Computed values

[r²SCAN] MgPtAs in F-43m, (111) surface: surface energy = 0.86 J m-2
[r2SCAN+rVV10] CaMg2Cl6 in No. 162: crystal density = 2.31 g/cm^3, E_compound − E_competing phases = 27 meV per atom, cohesive energy per atom = 3.92 eV atom⁻¹
[r²SCAN] Pt3Te2(11-23) in No. 155: surface energy = 0.71 J m-2
[r²SCAN] Ba4CeO6 in No. 167: calculated band gap E_g = 2.56 eV